Computed values

Q: What does HISS give for the neutral Y vacancy (V_{Y}) (next to 3 Ge and 3 Te) in Ga1 Ge3 Te4 Y8 (space group R-3m) (periodic cell with 32 atoms)?
A: The electronic DOS in a window of about ±0.4 eV centered on the Fermi energy is 0.395 states/eV per atom.

Q: What does HSE12s give for Co2 Ni1 Si5 Ti1 (space group P3m1)?
A: The electronic DOS in a window of about ±0.4 eV centered on the Fermi energy is 0.287 states/eV per atom.